Computed values

crystal & symmetry & system & functional & remark & result \\
\hline
HfO$_{2}$ (polar orthorhombic Pca2₁) doped with Nd on 6.25% of the cation sublattice and charge-balanced by vacancies on 1.56% of O sites & - & σ = 0, single SQS configuration, Hf$_{30}$Nd$_{2}$O$_{63}$ & DFT-LDA & not checked against measurements; 4f levels left out & calculated energy gap (counting any defect levels) 3.38 eV \\
antipolar orthorhombic (Pbca) Hf0.5Zr0.5O2 with Lu on 6.25% of the cation sites and Ta on 6.25% of the cation sites & - & stress-free, one quasi-random Hf14Zr14Lu2Ta2O64 cell & HSE06 on r2SCAN+rVV10 geometries & not checked against measurements & calculated energy gap (counting any defect levels) 5.34 eV \\
perovskite-phase NaTaO$_{3}$ & - & (001)-oriented film under -1% biaxial strain, Pnma phase & DD-PBE0 on r2SCAN+rVV10 geometries & not checked against measurements & calculated energy gap 4.48 eV \\
wurtzite Al0.83Sc0.17N with Y on 8.33% of the cation sites & - & stress-free, one quasi-random Al36Sc8Y4N48 cell, uniform polarization reversal through the layered hexagonal structure & HSE06 on r2SCAN+rVV10 geometries & - & calculated energy gap (at the transition state) 3.02 eV \\
tetragonal (P42/nmc) ZrO2 with Ti on 18.8% of the cation sites & - & stress-free, one quasi-random Zr26Ti6O64 cell & HSE06 on r2SCAN+rVV10 geometries & not checked against measurements; the tetragonal cell is distorted, and is tetragonal only on average & calculated energy gap (counting any defect levels) 4.67 eV \\
antipolar orthorhombic (Pbca) HfO2 with Mg on 3.12% of the cation sites and compensating vacancies on 1.56% of the O sites & - & clamped to the polar phase's (001) plane at +3% biaxial strain, in its own lowest orientation, one quasi-random Hf31MgO63 cell & DFT-LDA & not checked against measurements & calculated energy gap (counting any defect levels) 3.84 eV \\
polar orthorhombic (Pca21) Hf0.5Zr0.5O2 with Al on 12.5% of the cation sites, Ge on 6.25% of the cation sites and compensating vacancies on 3.12% of the O sites & - & stress-free, one quasi-random Hf13Zr13Al4Ge2O62 cell, lowest unconstrained path found for polarization reversal in 32 formula units & HSE06 on r2SCAN+rVV10 geometries & the polar phase is strongly distorted & calculated energy gap (at the transition state) 5.39 eV \\
Hf$_{0.5}$Zr$_{0.5}$O$_{2}$ (polar orthorhombic Pca2₁) doped with Ba on 6.25% of the cation sublattice and charge-balanced by vacancies on 3.12% of O sites & - & σ = 0, single SQS configuration, Hf$_{15}$Zr$_{15}$Ba$_{2}$O$_{62}$ & HSE06 on r2SCAN+rVV10 geometries & not checked against measurements & calculated energy gap (counting any defect levels) 5.32 eV \\
non-polar orthorhombic Pbcn polymorph of HfO$_{2}$ with 6.25 cat.% Sn and uncompensated vacancies on 1.56% of O sites & - & σ = 0, single SQS configuration, Hf$_{30}$Sn$_{2}$O$_{63}$ & HSE06 on r2SCAN+rVV10 geometries & not checked against measurements & calculated energy gap (counting any defect levels) 4.27 eV \\
Hf$_{0.5}$Zr$_{0.5}$O$_{2}$ (polar orthorhombic Pca2₁) doped with Ga on 6.25% of the cation sublattice and charge-balanced by vacancies on 1.56% of O sites & - & (001) layer under equibiaxial strain of +1%, one Hf$_{15}$Zr$_{15}$Ga$_{2}$O$_{63}$ special quasi-random cell, domain-wall-free switching with interchange of spacer and polar sublayers & HSE06 on r2SCAN+rVV10 geometries & - & calculated energy gap (at the transition state) 5.09 eV \\
the 180° domain wall on (010) in polar orthorhombic (Pca21) ZrO2 & - & with the tetragonal pattern kept and the polar layers shifted by half a cell, strained across the polar axis by +3% along a and 0% along b & HSE06 on r2SCAN+rVV10 geometries & not checked against measurements & calculated energy gap (of a single domain, on the supercell's k-mesh) 5.48 eV; calculated energy gap (with the walls, on the supercell's k-mesh) 5.48 eV; valence band edge relative to the single-domain value 0.03 eV; conduction-band edge shift relative to a single domain 0.03 eV \\
rutile TiO2 & - & (001) film at -0.5% biaxial strain, space group P42/mnm & DD-PBE0 on r2SCAN+rVV10 geometries & not checked against measurements & calculated energy gap 3.00 eV \\
wurtzite-structure AlN containing 16.7 at.% magnesium and 16.7 at.% titanium relative to total cations & - & (0001) epitaxial film, +1% biaxial strain, alloy modeled by one Al$_{32}$Mg$_{8}$Ti$_{8}$N$_{48}$ SQS & r²SCAN & the same calculation in HSE06 missed its lab check & calculated energy gap (counting any defect levels) 1.83 eV \\
ZnO in the flat-layer P6_3/mmc-type hexagonal structure (planarity imposed), 66.7% of cation sites occupied by Mg & - & on a wurtzite-phase (0001) template at +1% epitaxial strain, single quasirandom Mg$_{32}$Zn$_{16}$O$_{48}$ supercell & GGA-PBEsol & the same calculation in HSE06 missed its lab check & calculated energy gap (counting any defect levels) 2.36 eV \\
tetragonal (P42/nmc) Hf0.5Zr0.5O2 with Ca on 3.12% of the cation sites and compensating vacancies on 1.56% of the O sites & - & clamped to the polar phase's (001) plane at 0% biaxial strain, in its own lowest orientation, one quasi-random Zr16Hf15CaO63 cell & HSE06 on r2SCAN+rVV10 geometries & not checked against measurements & calculated energy gap (counting any defect levels) 5.58 eV \\
Ce-doped t-HfO$_{2}$ (P42/nmc) at 12.5% of cation sites, with dopants filling successive neighbouring cation planes perpendicular to the polar-phase b axis & - & fully relaxed Hf$_{28}$Ce$_{4}$O$_{64}$ supercell & r²SCAN & not checked against measurements; the tetragonal cell has distorted in this method & calculated energy gap (counting any defect levels) 2.45 eV \\
periodic (110) heterostructure of rutile-structured TiO$_{2}$ and HfO$_{2}$ & - & 3/1 cation-layer stacking, stress-free, Pm symmetry & HSE06 on r2SCAN+rVV10 geometries & not checked against measurements; the rutile cell can't hold a distortion that may lower it & calculated energy gap 3.71 eV \\
monoclinic (P21/c) HfO2 with Pb on 6.25% of the cation sites and compensating vacancies on 3.12% of the O sites & - & stress-free, one quasi-random Hf30Pb2O62 cell & GGA-PBEsol & not checked against measurements & calculated energy gap (counting any defect levels) 2.97 eV \\
layered hexagonal (held flat) AlN with Ca on 12.5% of the cation sites and Hf on 12.5% of the cation sites & - & stress-free, one quasi-random Al36Ca6Hf6N48 cell & r2SCAN+rVV10 & the same calculation in HSE06 missed its lab check & calculated energy gap (counting any defect levels) 1.78 eV \\
P21/c Hf$_{0.5}$Zr$_{0.5}$O$_{2}$ co-doped with 6.25% La and 3.12% Si on the cation sublattice, charge-compensated by vacancies on 1.56% of O sites & - & σ = 0, single SQS configuration, Zr$_{15}$Hf$_{14}$La$_{2}$SiO$_{63}$ & GGA-PBEsol & not checked against measurements & calculated energy gap (counting any defect levels) 3.83 eV \\
zinc blende Al$_{0.75}$Sc$_{0.25}$N co-doped with 2.08% Zn and 2.08% Si on the cation sites & - & σ = 0, single SQS configuration, Al$_{34}$Sc$_{12}$SiZnN$_{48}$ & HSE06 on r2SCAN+rVV10 geometries & this method missed its lab check & calculated energy gap (counting any defect levels) 3.61 eV \\
8-formula-unit cell of brookite TiO$_{2}$ with 4 Ce substituted for Ti & - & single stress-free SQS cell, P1 & HSE06 on r2SCAN+rVV10 geometries & not checked against measurements; the brookite cell is partly reconstructed; the brookite cell's phonons weren't tested & calculated energy gap 3.47 eV \\
layered hexagonal (held flat) Zn0.67Mg0.33O with uncompensated vacancies on 6.25% of the O sites & - & σ = 0, single SQS configuration, Zn$_{32}$Mg$_{16}$O$_{45}$ & GGA-PBEsol & the same calculation in HSE06 missed its lab check & calculated energy gap (counting any defect levels) 1.52 eV \\
HfO$_{2}$ in the orthorhombic Pbcn structure & - & in-plane cell vectors of the polar phase's (001) plane scaled by -2% biaxial strain, own orientation of lowest energy & GGA-PBEsol & not checked against measurements & calculated energy gap 4.84 eV \\
an antiparallel bilayer of PtSe2 on HfSe2 in AbC AcB stacking & - & sites lettered from the bottom, anions in capitals, strained to a common lattice & HSE06 on r2SCAN+rVV10 geometries & not checked against measurements & calculated energy gap 1.14 eV \\
layered hexagonal (held flat) AlN with In on 16.7% of the cation sites & - & stress-free, one quasi-random Al40In8N48 cell & r²SCAN & the same calculation in HSE06 missed its lab check & calculated energy gap (counting any defect levels) 2.73 eV \\
m-phase Hf$_{0.5}$Zr$_{0.5}$O$_{2}$ (P21/c) containing lanthanum at 6.25% and tantalum at 6.25% of all cations & - & σ = 0, single SQS configuration, Hf$_{14}$Zr$_{14}$La$_{2}$Ta$_{2}$O$_{64}$ & HSE & not checked against measurements & calculated energy gap (counting any defect levels) 5.19 eV \\
rhombohedral KNbO3 & R3m & - & G0W0@PBEsol on r2SCAN+rVV10 geometries & not checked against measurements; one mode may be slightly unstable & calculated energy gap 3.87 eV \\
La- and F-doped o-Hf$_{0.5}$Zr$_{0.5}$O$_{2}$ (Pca2₁), La on 12.5% of cation sites and F on 6.25% of anion sites & - & fully relaxed, one Hf$_{14}$Zr$_{14}$La$_{4}$O$_{60}$F$_{4}$ SQS, lowest unconstrained polarization switching pathway found for 32 f.u. & HSE06 on r2SCAN+rVV10 geometries & - & calculated energy gap (at the transition state) 5.67 eV \\
gadolinium-doped tetragonal ZrO$_{2}$ (space group P42/nmc) with Gd on 6.25% of its cation sites and compensating vacancies on 1.56% of its O sites & - & in-plane lattice fixed to the polar phase's (001) plane at +2% biaxial strain, most stable orientation of this phase, one Zr$_{30}$Gd$_{2}$O$_{63}$ special quasirandom structure & HSE06 on r2SCAN+rVV10 geometries & not checked against measurements; the tetragonal cell is distorted, and is tetragonal only on average; 4f levels left out & calculated energy gap (counting any defect levels) 5.59 eV \\
tetragonal P42/nmc phase of Hf$_{0.5}$Zr$_{0.5}$O$_{2}$ with 1.56% of the O sublattice left vacant without charge compensation & - & in-plane lattice fixed to the polar phase's (001) plane at -2% biaxial strain, most stable orientation of this phase, one Hf$_{16}$Zr$_{16}$O$_{63}$ special quasirandom structure & HSE06 on r2SCAN+rVV10 geometries & not checked against measurements & calculated energy gap (counting any defect levels) 2.29 eV \\
antipolar orthorhombic (Pbca) ZrO2 with Yb on 12.5% of the cation sites and compensating vacancies on 3.12% of the O sites & - & stress-free, one quasi-random Zr28Yb4O62 cell & HSE06 on r2SCAN+rVV10 geometries & not checked against measurements; 4f levels left out & calculated energy gap (counting any defect levels) 5.31 eV \\